DFT results

We ran DD-PBE0 on HSE06 geometries on a Sc–F defect pair (Sc(Si)–F(i)) in 4H-SiC (4H polytype, charge +1, spin 1/2, on the quasi-cubic site of Si, about Cs symmetry, nucleus: Si with 4 C at 1.86 to 1.89 Å, 4.47 Å from the atom with the most spin, mean of 2 alike) (remark: rough, as it's sensitive to the k-mesh; the isotropic part lacks core polarization) and found that its ²⁹Si Fermi contact term is -1.76 MHz and its axial spin-dipolar term b of the ²⁹Si A-tensor (A∥ = a_iso + 2b) is -2.55 MHz.